{"compound": "Hf3Ti5N8", "space_group": "R-3m", "method": "PET-OMat-S (machine-learned potential)", "heat of formation [eV atom⁻¹]": -1.77}
{"compound": "(11-20)-oriented Ti3CoS6 surface", "space_group": "R-3, No. 148", "system": "8.6 Å thick", "method": "r²SCAN", "remark": "doubtful", "surface energy per unit area [J m⁻²]": 0.50}
{"compound": "NbS", "space_group": "P-3m1, No. 164", "system": "Li_Nb defect, sublattice concentration 1/18", "method": "GGA-PBEsol", "DOS near EF (about ±0.4 eV) [states/eV per atom]": 0.556}
{"compound": "(010)-oriented ScZr4In surface", "space_group": "Cmmm, No. 65", "system": "21.2 Å thick", "method": "r²SCAN", "vacuum work function [eV]": 3.90}
{"compound": "Si7C", "space_group": "Cm", "system": "P substituting for C (site 2 of 2), 1 in 4", "method": "r²SCAN", "DOS near EF (about ±0.4 eV) [states/eV per atom]": 0.096}
{"compound": "VSn2", "space_group": "P6222", "method": "DFT-LDA", "calculated band gap Eg [eV]": 0.00}
{"compound": "SrPdZnSn2", "system": "(100) thin film, ca. 9 Å thick, in the ordered crystal's own setting", "method": "DFT-LDA", "vacuum work function [eV]": 3.79}
{"compound": "wolframite-type NiMoO4", "space_group": "P2/c, No. 13", "method": "r²SCAN", "remark": "not the ground state", "a [angstrom]": 4.571, "b lattice parameter [angstrom]": 5.667, "c-axis lattice parameter [angstrom]": 4.858, "β (conventional cell) [degrees]": 90.89}
{"compound": "(10-10)-oriented ZrPo surface", "space_group": "P6_3/mmc, No. 194", "system": "6.5 Å thick", "method": "r²SCAN", "vacuum work function [eV]": 3.64}
{"compound": "W5Ag2", "space_group": "C2/m", "system": "(110) surface, 8.7 Å film", "method": "HSE", "vacuum work function [eV]": 4.59}
{"compound": "(11-20)-oriented Cd2Zn2S3Te surface", "space_group": "R3m, No. 160", "system": "6.1 Å thick", "method": "WC", "ionization potential (IP) [eV]": 5.66}
{"compound": "BS2", "space_group": "P2_1/c, No. 14", "method": "r2SCAN+D3(BJ)", "a [angstrom]": 6.814, "b lattice parameter [angstrom]": 10.54, "c-axis lattice parameter [angstrom]": 7.711, "β (conventional cell) [degrees]": 117.6}